Within DFT-HSE06, Cu$_{3}$Se$_{2}$ (R32) (+1.2% biaxial strain in the (0001) plane) is found to have a calculated bandgap of 0.00 eV. Within DFT-r2SCAN, Ni$_{4}$IrCu$_{2}$ (C2/m) is found to have a calculated bandgap of 0.00 eV. Within DFT-PBEsol, MgHgZn$_{2}$Te$_{4}$ (Ama2) is found to have a calculated bandgap of 0.70 eV. La$_{2}$Ag$_{2}$Cu (C2/m) was studied in DFT-r2SCAN, where its calculated bandgap equals 0.00 eV.